Computed values

Formula  Space group  Method  B0 [GPa]  experiment
CsSiTe2  P4_2/nmc  r²SCAN  6  -
VMg2S3  P-3m1  r²SCAN+rVV10  88  -
BiBaO3  P-1  GGA-PBEsol  83  BiBaO3 (C2/m): bulk modulus 157 GPa (high-pressure X-ray diffraction)
Cu10Al11SiO24H  Pm  r²SCAN+U+rVV10  137  -